We ran HSE06 hybrid DFT on the (As_Si–N_i) defect complex in 4H-SiC (4H polytype, charge +1, spin 1/2, on the quasi-cubic site of Si, about C1 symmetry, nucleus: C with 1 N at 1.35 Å, 1 Si at 1.80 Å and 1 As at 1.84 Å, with the most spin) and found that its ¹³C Fermi contact term a is 76.3 MHz, its dipolar part of the ¹³C hyperfine interaction, (A∥ − A_iso)/2 is 66.0 MHz, its net unpaired spin inside the atomic Voronoi polyhedron is 0.670 electrons, its s-orbital spin population in the atom's PAW sphere is 0.023 electrons and its net p-electron spin within the atom's projector augmented-wave sphere is 0.358 electrons.